Calculations on one H atom + pristine 1L-MoS$_2$ (1H phase, no substrate) with transition-state theory on RPBE-D3(0) on r2SCAN+rVV10 geometries (remark: not checked against measurements; the atom probably desorbs more easily than it passes; rough, by a factor of ten or more; no tunnelling) yield a log10 k (k in s⁻¹) for crossing the sheet's penetration barrier at 25 °C, starting from the landing site of -2.2 and a log10 k (k in s⁻¹) for crossing the sheet's penetration barrier at 400 °C, starting from the landing site of 6.3.
Calculations on a single Cl atom on free-standing single-layer 1H-WSe$_2$ with a monovacancy in the upper Se plane with transition-state theory on rev-vdW-DF2 on r2SCAN+rVV10 geometries (remark: not checked against measurements; bonds of the sheet break open; the atom probably desorbs more easily than it passes; rough, by a factor of ten or more; no tunnelling) yield a log10 of the rate of crossing the barrier through the sheet in s⁻¹, from where it lands from above, 25 °C of -99.4 and a log10 of the rate of crossing the barrier through the sheet in s⁻¹, from where it lands from above, 400 °C of -37.0.
Calculations on one C atom on free-standing monolayer 1H-WSe$_2$ with two Se vacancies, one in each face and as close as they can be with transition-state theory on rev-vdW-DF2 on r2SCAN+rVV10 geometries (remark: not checked against measurements; bonds of the sheet break open; only between two bound sites, not for getting free; rough, by a factor of ten or more; no tunnelling) yield a log10 k (k in s⁻¹) for crossing the sheet's penetration barrier at 25 °C, starting from the landing site of 7.2 and a log10 k (k in s⁻¹) for crossing the sheet's penetration barrier at 400 °C, starting from the landing site of 10.5.
With transition-state theory on RPBE-D3(0) on r2SCAN+rVV10 geometries, we obtain for a single H atom on free-standing single-layer 1H-WSe$_2$ with a monovacancy in the upper Se plane (remark: not checked against measurements; the highest hop lies on one face, not in the crossing; rough, by a factor of ten or more; no tunnelling) a log10 of the rate of crossing the barrier through the sheet in s⁻¹, from where it lands from above, 25 °C of -26.4 and a log10 of the rate of crossing the barrier through the sheet in s⁻¹, from where it lands from above, 400 °C of -4.3.